First-principles data

Mn4NiCo3 [Im-3m, #229] by r2SCAN+rVV10 -> volume 11.6 Å³/atom
AlGaInAs3 [Cc, #9], in the unit cell of InGaAlP3 by PBE0 -> calculated smallest direct gap 2.818 eV